LAK on r2SCAN+rVV10 geometries predicts that 2H-MoSe2 (P63/mmc) with Mn on 4.17% of the Mo sites (6.7×10²⁰ cm⁻³) (bulk layered crystal, periodic array of neutral dopants, at the undoped r2SCAN+rVV10 lattice, site symmetry mm2, no spin-orbit coupling) (remark: not checked against measurements; another form is close in energy, and other methods may prefer it; one dopant per cell can't show mixed charge states) has a number of free carriers per dopant atom in the host bands of 0.00.
LAK on r2SCAN geometries predicts that InAlP2 (P-4m2) with C on 12.5% of the Al sites (1.4×10²¹ cm⁻³) (ordered alloy, periodic array of neutral dopants, at the undoped r2SCAN lattice, site symmetry m, no spin-orbit coupling) (remark: not checked against measurements; another form is close in energy, and other methods may prefer it; one dopant per cell can't show mixed charge states) has a number of free carriers per dopant atom in the host bands of 0.00.
TASK on r2SCAN geometries predicts that InGaZnO4 (space group R3m) doped with 1.4×10²¹ cm⁻³ Sc on 11.1% of the Ga sites (crystal with Ga and Zn in separate layers, periodic array of neutral dopants, at the undoped r2SCAN lattice, no spin-orbit coupling) (remark: not checked against measurements) has a number of free carriers per dopant atom in the host bands of 0.00.
LAK on r2SCAN geometries predicts that anatase TiO2 (I41/amd) with a 3.12% Ce fraction on the Ti sublattice (9.1×10²⁰ cm⁻³) (periodic array of neutral dopants, at the undoped r2SCAN lattice, no spin-orbit coupling) (remark: not checked against measurements) has a number of free carriers per dopant atom in the host bands of 0.00.
TASK on r2SCAN geometries predicts that cubic BN (F-43m) with Cd/(Cd+B) = 3.12% (2.7×10²¹ cm⁻³) (periodic array of neutral dopants, at the undoped r2SCAN lattice, no spin-orbit coupling) (remark: not checked against measurements; one dopant per cell can't show mixed charge states) has a number of free carriers per dopant atom in the host bands of 0.00.
TASK on r2SCAN geometries gives B-doped GaN (P63mc, 1.39% of Ga sites substituted, 6.1×10²⁰ cm⁻³) (periodic array of neutral dopants, at the undoped r2SCAN lattice, no spin-orbit coupling) (remark: not checked against measurements) a number of free carriers per dopant atom in the host bands of 0.00.
TASK on r2SCAN geometries gives MgZnO2 in space group Pmc2₁ with 3.12% Hf substitution on the Zn sublattice, 6.6×10²⁰ cm⁻³ (ordered alloy, periodic array of neutral dopants, at the undoped r2SCAN lattice, no spin-orbit coupling) (remark: not checked against measurements; one dopant per cell can't show mixed charge states) a number of free carriers per dopant atom in the host bands of 0.00.
LAK on r2SCAN geometries gives Sn-substituted InAlP2 (P-4m2, 6.25% of Al atoms replaced, dopant density 6.8×10²⁰ cm⁻³) (ordered alloy, periodic array of neutral dopants, at the undoped r2SCAN lattice, no spin-orbit coupling) (remark: not checked against measurements; one dopant per cell can't show mixed charge states) a number of free carriers per dopant atom in the host bands of 0.00.
TASK on r2SCAN geometries predicts that N-substituted InAs (F-43m, As-site dopant fraction 6.25%, dopant concentration 1.1×10²¹ cm⁻³) (periodic array of neutral dopants, at the undoped r2SCAN+rVV10 lattice, no spin-orbit coupling) (remark: not checked against measurements) has a number of free carriers per dopant atom in the host bands of 0.00.
TASK on r2SCAN geometries predicts that Zr-substituted GaAs (F-43m, Ga-site dopant fraction 6.25%, dopant concentration 1.4×10²¹ cm⁻³) (periodic array of neutral dopants, at the undoped r2SCAN lattice, no spin-orbit coupling) (remark: not checked against measurements; one dopant per cell can't show mixed charge states) has a number of free carriers per dopant atom in the host bands of 0.00.
TASK on r2SCAN geometries predicts that 4H-SiC:Mn (P63mc, [Mn] = 1.3×10²¹ cm⁻³, 2.78% of Si sites) (periodic array of neutral dopants, site beside 4 C (quasi-cubic), at the undoped r2SCAN lattice, site symmetry 3m, no spin-orbit coupling) (remark: not checked against measurements; another form is close in energy, and other methods may prefer it; one dopant per cell can't show mixed charge states) has a number of free carriers per dopant atom in the host bands of 0.00.
r2SCAN meta-GGA predicts that anatase TiO2 (I41/amd) with a 1.56% Hf fraction on the Ti sublattice (4.6×10²⁰ cm⁻³) (periodic array of neutral dopants, at the undoped r2SCAN lattice, no spin-orbit coupling) (remark: not checked against measurements) has a number of free carriers per dopant atom in the host bands of 0.00.
r2SCAN meta-GGA gives AlSb (F-43m) with O on 3.12% of the Sb sites (5.4×10²⁰ cm⁻³) (periodic array of neutral dopants, at the undoped r2SCAN+rVV10 lattice, site symmetry 3m, no spin-orbit coupling) (remark: not checked against measurements; one dopant per cell can't show mixed charge states) a number of free carriers per dopant atom in the host bands of 0.00.
r2SCAN meta-GGA gives Se-doped AlN (P63mc, 1.39% of N sites substituted, 6.7×10²⁰ cm⁻³) (periodic array of neutral dopants, at the undoped r2SCAN lattice, site symmetry m, no spin-orbit coupling) (remark: not checked against measurements; one dopant per cell can't show mixed charge states) a number of free carriers per dopant atom in the host bands of 0.00.
LAK on r2SCAN geometries predicts that InGaZnO4 (space group R3m) doped with 1.4×10²¹ cm⁻³ Y on 11.1% of the Ga sites (crystal with Ga and Zn in separate layers, periodic array of neutral dopants, at the undoped r2SCAN lattice, no spin-orbit coupling) (remark: not checked against measurements) has a number of free carriers per dopant atom in the host bands of 0.00.
TASK on r2SCAN+rVV10 geometries gives S-site-doped 2H-MoS2 (P63/mmc) with an atomic ratio Se/(S + Se) of 2.08% (7.7×10²⁰ cm⁻³) (bulk layered crystal, periodic array of neutral dopants, at the undoped r2SCAN+rVV10 lattice, no spin-orbit coupling) (remark: not checked against measurements) a number of free carriers per dopant atom in the host bands of 0.00.
LAK on r2SCAN geometries gives Ga-doped InAs (F-43m, 5.6×10²⁰ cm⁻³, 3.12% of In sites substituted) (periodic array of neutral dopants, at the undoped r2SCAN+rVV10 lattice, no spin-orbit coupling) (remark: not checked against measurements) a number of free carriers per dopant atom in the host bands of 0.00.
r2SCAN meta-GGA predicts that substitutionally Ge-doped MgZnO2 (Pmc21, 12.5% of Mg sites, 2.6×10²¹ cm⁻³) (ordered alloy, periodic array of neutral dopants, at the undoped r2SCAN lattice, no spin-orbit coupling) (remark: not checked against measurements; the host is distorted throughout the cell; one dopant per cell can't show mixed charge states) has a number of free carriers per dopant atom in the host bands of 0.00.
TASK on r2SCAN geometries predicts that GaAlAs2 (P-4m2) with O on 6.25% of the As sites (1.4×10²¹ cm⁻³) (ordered alloy, periodic array of neutral dopants, at the undoped r2SCAN lattice, site symmetry mm2, no spin-orbit coupling) (remark: not checked against measurements; another form is close in energy, and other methods may prefer it; one dopant per cell can't show mixed charge states) has a number of free carriers per dopant atom in the host bands of 0.00.
TASK on r2SCAN geometries predicts that 3C-SiC (space group F-43m) doped with 3.0×10²¹ cm⁻³ Zn occupying 6.25% of the C sites (periodic array of neutral dopants, at the undoped r2SCAN lattice, no spin-orbit coupling) (remark: not checked against measurements; one dopant per cell can't show mixed charge states) has a number of free carriers per dopant atom in the host bands of 0.00.
LAK on r2SCAN geometries gives O-doped AlAs (F-43m, 3.4×10²⁰ cm⁻³, 1.56% of As sites substituted) (periodic array of neutral dopants, at the undoped r2SCAN lattice, site symmetry 3m, no spin-orbit coupling) (remark: not checked against measurements; one dopant per cell can't show mixed charge states) a number of free carriers per dopant atom in the host bands of 0.00.
LAK on r2SCAN geometries gives 3C-SiC (space group F-43m) doped with 3.0×10²¹ cm⁻³ V occupying 6.25% of the Si sites (periodic array of neutral dopants, at the undoped r2SCAN lattice, site symmetry -42m, no spin-orbit coupling) (remark: not checked against measurements; another form is close in energy, and other methods may prefer it; one dopant per cell can't show mixed charge states) a number of free carriers per dopant atom in the host bands of 0.00.
TASK on r2SCAN geometries predicts that InGaZnO4 (R3m) with Sb on 6.25% of the Ga sites (7.7×10²⁰ cm⁻³) (crystal with Ga and Zn in separate layers, periodic array of neutral dopants, at the undoped r2SCAN lattice, site symmetry 3m, no spin-orbit coupling) (remark: not checked against measurements; another form is close in energy, and other methods may prefer it; one dopant per cell can't show mixed charge states) has a number of free carriers per dopant atom in the host bands of 0.00.
LAK on r2SCAN geometries gives N-substituted Si3Ge (P-4m2, 1.56% of Ge atoms replaced, dopant density 1.9×10²⁰ cm⁻³) (ordered alloy, periodic array of neutral dopants, at the undoped r2SCAN lattice, site symmetry m, no spin-orbit coupling) (remark: not checked against measurements; another form is close in energy, and other methods may prefer it; one dopant per cell can't show mixed charge states) a number of free carriers per dopant atom in the host bands of 0.00.